Computed values

r2SCAN meta-GGA predicts that the bcc Mo(110)/Mo(110) interface with 7.1 × 10¹⁴ F atoms/cm² between the two sides (written bottom/top, parallel close-packed rows) (remark: an idealized interface) has a fluorine net Bader charge per unit area of -5.5 e/nm².